## sapphire (Al2O3), vacancy-H pair (V(Al)–H(i))
DFT-r2SCAN results
remark: v_Al can rearrange into a lower defect
binding energy (positive if they attract) (v_Al(-1) + H_i(+1) → v_Al–H_i(0)): 2.36 eV
binding energy (positive if they attract) (v_Al(-2) + H_i(+1) → v_Al–H_i(-1)): 2.64 eV
binding energy (positive if they attract) (v_Al(-3) + H_i(+1) → v_Al–H_i(-2)): 2.78 eV

## BN in F-43m, No. 216, Si-Si pair (SiB–SiB)
PBE0 results
transition level above valence band (+2/+1): 4.42 eV
transition level above valence band (+1/0): 4.74 eV

## HfSiO4 in I4_1/amd, No. 141, N-P pair (NO–PSi)
DFT-r2SCAN results
metastable transition level above valence band (+4/+3): -0.41 eV
metastable transition level above valence band (+3/+2): -0.34 eV
metastable transition level above valence band (0/-1): 6.08 eV
metastable transition level above valence band (-1/-2): 4.57 eV

## Ba7SrTi8O24 (barium strontium titanium oxide) in I4mm, No. 107, migration of the O vacancy, ion charge: -2, path: the easiest
HSE06 on a learned potential's paths results
migration barrier: 0.56 eV

## Be2Sn2As3P in C2, No. 5, Be vacancy (VBe)
r²SCAN with HSE06 band edges results
remark: further charges may be stable
transition level above valence band (+2/+1): 0.34 eV
transition level below conduction band (+2/+1): 1.02 eV
transition level above valence band (+1/0): 0.43 eV
transition level below conduction band (+1/0): 0.93 eV
transition level above valence band (0/-2): 0.44 eV
transition level below conduction band (0/-2): 0.92 eV

## wolframite-type GaTaO4, O vacancy (VO), Wyckoff position 4g (0.23, 0.11, 0.92)
DFT-HSE06 results
transition level above valence band (+2/0): 3.71 eV
transition level below conduction band (+2/0): 1.48 eV
transition level above valence band (0/-1): 4.71 eV
transition level below conduction band (0/-1): 0.48 eV
transition level above valence band (-1/-2): 5.03 eV
transition level below conduction band (-1/-2): 0.15 eV

## BaCu2GeSe4 in P3_121, No. 152, F at the Se position (FSe), 6c position, (x, y, z) = (0.04, 0.53, 0.05), growth chemical potentials minimizing the defect's E_form
r²SCAN+rVV10 with HSE06 band edges results
formation energy with Fermi level at valence band top (charge +1): 1.13 eV
formation energy with Fermi level at valence band top (charge 0): 2.69 eV
formation energy with Fermi level at valence band top (charge -1): 2.74 eV

## YCuOSe in P4/nmm, No. 129, (101) surface plane, top layer Y, then CuO, from the bulk band edges
DFT-HSE06 results
electron affinity: 1.26 eV

## Ba3Si2As4 in C2/c, (010) surface, ending in Ba over Ba and 2 As
r²SCAN+rVV10 results
outer atoms move out from slab middle (Ba): -0.15 Å

## CaLa2B10O19 in C2, No. 5, (001) surface plane, top layer a half layer of O, then O and LaBO2, from the bulk band edges
DFT-HSE06 results
ionization potential: 7.71 eV

## BaGd2O4 (barium gadolinium oxide) in Fd-3m, No. 227, (110) surface plane, top layer a half layer of Gd, then O
DFT-r2SCAN results
outer atoms move out from slab middle (Gd): -0.12 Å

## YNiSi in Pnma, (101) surface, ending in Y over YNiSi
DFT-r2SCAN results
surface energy: 1.14 J/m2